Cu$_2$Sn in No. 129 | DFT-r2SCAN | abs. cross section per particle volume (small sphere in water, 400–700 nm): 16 μm²/μm³ | abs. cross section per particle volume (small sphere in water, 700–1350 nm): 2.4 μm²/μm³
CsYbS$_2$ in No. 194 | r2SCAN+rVV10 | abs(C$_Q$) for S: 3.01 MHz | frequency of the uppermost S NQR line: 1.51 MHz
Fr$_2$SnAs$_2$S$_6$ in No. 164 | r2SCAN+rVV10 | number of 3p electrons per sulfur atom in filled states: 4.7 | centroid of the occupied S 3p PDOS (E$_{VBM}$ = 0): -2.34 eV
Ag2TiV2Te6 in C2/m | r2SCAN+rVV10 | number of 4d electrons per silver atom in filled states: 9.9 | normalized first moment of the occupied Ag 4d projected density of states about E$_F$: -4.35 eV | number of 3d electrons per titanium atom in filled states: 2.7 | normalized first moment of the occupied Ti 3d projected density of states about E$_F$: -2.41 eV | number of 3d electrons per vanadium atom in filled states: 3.8 | normalized first moment of the occupied V 3d projected density of states about E$_F$: -1.53 eV